Calculated properties

monoclinic Ge₃As₂P (space group C2/m) / r2SCAN+rVV10 / exfoliation energy 18.8 meV Å⁻² / energy cost per atom of exfoliating a layer 64 meV per atom / ionization potential (IP) of the isolated layer 5.66 eV / monolayer EA 3.82 eV
CaY2O4 (space group Fd-3m), (111) surface, ending in half a plane of Y over Ca, from the bulk band edges / HSE06 / conduction band minimum below the vacuum level -1.73 eV
orthorhombic IrS₂ (space group Pnma), hydrogen interstitial, in the growth that favours it most / r2SCAN with HSE06 band edges / formation energy at the VBM for charge state +1 0.28 eV / formation energy at the VBM for charge state -1 1.82 eV
tetragonal ZnCu₂Ni (space group P4/mmm), neutral copper vacancy defect, Cu-rich / r²SCAN / E_form 1.17 eV